| Formula | Case | Functional | Remark | Result |
|---|---|---|---|---|
| amorphous As2Se3 | reaction Se-Se + H2 → Se-H + H-Se of one molecule with one Se-Se bond, at one 2.37 Å bond picked as typical, with the attacked Se bonded to 1 Se and 1 As, and the leaving Se to 1 Se and 1 As at an angle of 101° to the bond, before the molecule comes | r2SCAN+rVV10 | a learned potential made the glass | QTAIM charge of the attacked Se center -0.18 e; net atomic charge of the leaving Se from Bader analysis -0.18 e |
| glassy GeSe₂ | reaction Se-Se + H2S → Se-SH + H-Se of one molecule with one Se-Se bond, at one 2.36 Å bond picked as typical, with the attacked Se bonded to 1 Ge and 1 Se, and the leaving Se to 1 Se and 1 Ge at an angle of 101° to the bond, with the molecule beside it, before it reacts | r2SCAN+rVV10 | a learned potential made the glass | QTAIM charge of the attacked Se center -0.22 e; net atomic charge of the leaving Se from Bader analysis -0.24 e; q_Bader(S of the molecule) 0.05 e; Bader charge of the transferred hydrogen -0.01 e |